Computed values

Formula	Symmetry	Method	Fermi-level density of states [per eV per atom]
LaPd$_4$Ga$_6$ intermetallic	P-6m2, no. 187	DFT-r2SCAN	0.34
Ta$_2$CuGa$_3$ intermetallic	P6$_3$/mmc, no. 194	DFT-r2SCAN	0.17
Ba$_4$SbOTe	Cmcm, no. 63	r²SCAN+rVV10	0.69
SrAg$_{11}$Zn intermetallic	C2/m, no. 12	DFT-r2SCAN	0.29
molybdenum ruthenium phosphide (MoRuP)	Pnma, no. 62	DFT-r2SCAN	0.41
MgZr3N4	I4/mmm	DFT-r2SCAN	0.22
Sc$_5$TiCu$_6$ intermetallic	Immm, no. 71	DFT-r2SCAN	0.66
YNi3Zn9	C2/m	DFT-r2SCAN	0.43